Calculated properties

The (010) surface of AuSn4Sb in C2/c (8.7 Å film) was studied in PET-OMAD-S (machine-learned potential), where its surface energy equals 0.5 J/m2.